Simulation summary

Sc3NiAu2 [P-3m1], Pt substituting for Au (site 3 of 3), 8.33% Pt; HISS; average DOS within approximately ±0.4 eV of the Fermi level: 0.488 states/eV per atom
MgLa4N [P-1], point defect O_N, 1 in 6; DFT (PBEsol); average DOS within approximately ±0.4 eV of the Fermi level: 1.021 states/eV per atom
Sr3LaPd4 [P4/mmm], Ag substituting for Pd (8-fold site), 1 in 16; optPBE-vdW; average DOS within approximately ±0.4 eV of the Fermi level: 0.401 states/eV per atom
CaYIn6 [P4/mmm], point defect Hf_Y, 1 in 4; r2SCAN meta-GGA; average DOS within approximately ±0.4 eV of the Fermi level: 0.430 states/eV per atom
Hf4Ta3MoGe4 [Pm]; r2SCAN meta-GGA; average DOS within approximately ±0.4 eV of the Fermi level: 0.353 states/eV per atom; energy of mixing ΔE_mix (reference states: HfMoGe and HfTaGe, both in space group Pnma): -23.72 meV/atom
Ge3Si7C2 [P3m1]; HSE06 hybrid DFT; average DOS within approximately ±0.4 eV of the Fermi level: 0.051 states/eV per atom
La2PdCu3As4 [C222], point defect Au_Cu (4-fold site), 1 in 9; HSE06 hybrid DFT; average DOS within approximately ±0.4 eV of the Fermi level: 0.188 states/eV per atom
BaPtZn [P63/mmc], neutral point defect V_Pt, 36-atom cell; r2SCAN meta-GGA; average DOS within approximately ±0.4 eV of the Fermi level: 0.442 states/eV per atom
Ca2CuNiSi4 [Imm2]; HISS; average DOS within approximately ±0.4 eV of the Fermi level: 0.209 states/eV per atom; energy of mixing ΔE_mix (reference states: CaNiSi2 and CaCuSi2, both in space group P63/mmc): -16.35 meV/atom
ordered BaRuAs0.75P0.25 [I4mm]; r2SCAN+SOC; average DOS within approximately ±0.4 eV of the Fermi level: 0.602 states/eV per atom; energy of mixing ΔE_mix (reference states: BaRuP and BaRuAs, both in space group P4/nmm): 0.590 meV/atom
LaNi4Si [Cmmm]; r2SCAN+SOC; average DOS within approximately ±0.4 eV of the Fermi level: 0.588 states/eV per atom
ordered TiW0.5Mo0.5Te4 [P-6m2], neutral point defect Te_W, 48-atom cell; rVV10; average DOS within approximately ±0.4 eV of the Fermi level: 0.553 states/eV per atom
Ba5Ga2Bi5 [C2/m]; HSE06 hybrid DFT; average DOS within approximately ±0.4 eV of the Fermi level: 0.331 states/eV per atom
Mg2Sc2Ag3Zn [P-4m2], neutral point defect Ag_Sc, 32-atom cell; DFT (PBEsol); average DOS within approximately ±0.4 eV of the Fermi level: 0.542 states/eV per atom
Rh6In3B2Sn2 [P-62m], neutral point defect In_Rh, 26-atom cell; HSEsol; average DOS within approximately ±0.4 eV of the Fermi level: 0.228 states/eV per atom
ordered ScAl0.5In1.5Te4 [C2/m]; r2SCAN meta-GGA; average DOS within approximately ±0.4 eV of the Fermi level: 0.385 states/eV per atom; energy of mixing ΔE_mix (reference states: ScIn2Te4 and ScAl2Te4, both in space group Imma): -1.832 meV/atom
Hf5CuSb3 [P63/mcm]; r2SCAN meta-GGA; average DOS within approximately ±0.4 eV of the Fermi level: 0.505 states/eV per atom
TaZn [P4/nmm]; HSE06 hybrid DFT; average DOS within approximately ±0.4 eV of the Fermi level: 0.621 states/eV per atom
MgNi4Al8 [C2/m], neutral Ni-on-Al antisite (14-fold site), 26-atom cell; MGGAC; average DOS within approximately ±0.4 eV of the Fermi level: 0.361 states/eV per atom
SrPd2ZnGa [I-4m2], neutral point defect V_Sr, 25-atom cell; DFT (PBEsol); average DOS within approximately ±0.4 eV of the Fermi level: 0.421 states/eV per atom
CoPdNi4 [Cm], point defect Li_Ni (site 1 of 4), 1 in 24; r2SCAN+rVV10; average DOS within approximately ±0.4 eV of the Fermi level: 0.995 states/eV per atom; electron spin polarization in an energy window around EF: -71.59 %; total spin moment ms of the cell: 29.95 μB; max. atomic spin moment ms: 2.060 μB
ordered PtSe1.5Te0.5 [Pm], point defect Bi_Te, 1 in 4; HSE06+D3(BJ); average DOS within approximately ±0.4 eV of the Fermi level: 0.157 states/eV per atom
Ti2NbGe2 [P4/mbm], neutral Nb vacancy, 40-atom cell; HSE06 hybrid DFT; average DOS within approximately ±0.4 eV of the Fermi level: 0.433 states/eV per atom
Mg3Pd [P63cm], neutral point defect Mg_Pd, 24-atom cell; r2SCAN meta-GGA; average DOS within approximately ±0.4 eV of the Fermi level: 0.380 states/eV per atom
CaLaFe2O6 [Pmn21]; r2SCAN meta-GGA; average DOS within approximately ±0.4 eV of the Fermi level: 0.218 states/eV per atom; electron spin polarization in an energy window around EF: 2.72 %; max. atomic spin moment ms: 3.655 μB
Ti5S4 [I4/m]; SOGGA; average DOS within approximately ±0.4 eV of the Fermi level: 0.755 states/eV per atom
CaPtAuAl2 [P4/nmm], neutral point defect Au_Ca, 30-atom cell; r2SCAN meta-GGA; average DOS within approximately ±0.4 eV of the Fermi level: 0.438 states/eV per atom
CaZnSi [P63/mmc], point defect Li_Zn, 1 in 8; r2SCAN meta-GGA; average DOS within approximately ±0.4 eV of the Fermi level: 0.204 states/eV per atom
Rh2InP [Pmmn], neutral point defect V_Rh, 32-atom cell; DFT (PBEsol); average DOS within approximately ±0.4 eV of the Fermi level: 0.349 states/eV per atom
In3Se4 [R-3m]; r2SCAN+D4+SOC; average DOS within approximately ±0.4 eV of the Fermi level: 0.170 states/eV per atom
D019 Ti3In [P63/mmc]; vdW-DF3-opt1; average DOS within approximately ±0.4 eV of the Fermi level: 1.290 states/eV per atom
Ni2AgIn [P-3m1], point defect Sn_In (6-fold site), 1 in 9; r2SCAN meta-GGA; average DOS within approximately ±0.4 eV of the Fermi level: 0.756 states/eV per atom